With PET-OMat-S (machine-learned potential), we obtain for Mn2SeTe (P-6m2) (ε_biax = -2.4% in the (0001) plane) a volume per atom of 20.5 Å3/atom.

When AlSb (phase not stated) is measured, the band gap is 1.6 eV (indirect, conduction minimum at X). Calculations on rock-salt aluminum antimonide with HSE03 yield a theoretical energy gap of 0.00 eV.

With HSE06@PBE, we obtain for a 2D form of PbSnS2 (in-plane ε_xx = ε_yy = -0.75%) (remark: doubtful) an electron affinity (EA) of 3.14 eV.

With PBE+D3(BJ), we obtain for MgCrPCl (R3m) a net magnetic moment μ of 1.00 μB/atom.

With GGA-PBEsol, we obtain for Sc2TlP3 (P-6m2) (pressure: 5 GPa) (remark: doubtful) a DOS within ~0.2 eV of E_F of 0.267 states/eV per atom.

With PBE+D3, we obtain for LiH2OCl (Cmcm) (+0.75% biaxial strain in the (100) plane) a theoretical energy gap of 5.36 eV.

Calculations on LiCuMn2O4 (P-1) with PET-OMat-S (machine-learned potential) yield a volume per atom of 12.1 Å3/atom.

Calculations on In6O (R-3m) with r²SCAN yield a volume per atom of 30.6 Å3/atom.

With r²SCAN, we obtain for In3GaSe4 (I-42m) ([001] axis strained by +1.5%, remaining dimensions unchanged) a nearest-neighbor distance averaged over all atoms of 2.693 Å, a minimum distance from Ga to its nearest neighbors of 2.446 Å and a maximum first-shell Ga–neighbour separation r_max of 2.446 Å.

With LDA, we obtain for δ-tungsten mononitride (P-6m2) (ε_biax = -1% in the (0001) plane) a lowest optical phonon frequency at Γ (imaginary shown as negative) of 490.6 cm-1.

Measurements on Cd2SnO4 (Fd-3m) find a = 9.206 Å (cubic spinel). With GGA-PBE, we obtain for cadmium stannate (Fd-3m) a density of 6.746 g/cm^3, a nearest-neighbor distance averaged over all atoms of 2.094 Å, an a-axis length of 9.293 Å and a minimum Sn–neighbor distance d_min of 2.000 Å.

Calculations on MgHgS2 (P-4m2) ((001)-plane biaxial strain: -3.6%, cell clamped out of plane) with GGA-PBE yield a theoretical smallest direct gap of 1.225 eV.

With GGA-PBEsol, we obtain for Cd2HgS3 (P3m1) a density of 5.763 g/cm^3, a nearest-neighbor distance averaged over all atoms of 2.531 Å, an a-axis length of 4.141 Å, a lattice constant c of 10.12 Å and an average of the 4 shortest interatomic distances from the S site of 2.534 Å.

With GGA-PBE, we obtain for TlAlTi2S6 (Pmm2) (remark: doubtful: it relaxed to a cell whose proportions differ from the given one's by over 8%) an enthalpy of formation of -0.95 eV/atom.

Calculations on B2NP (Pmm2) with PBE+D3(BJ) yield a volume per atom of 12.0 Å3/atom.

Calculations on a sheet of GeSe (+0.75% biaxial strain in its plane) with PET-OMat-S (machine-learned potential) yield a lowest optical phonon frequency at Γ (imaginary shown as negative) of 68.49 cm-1.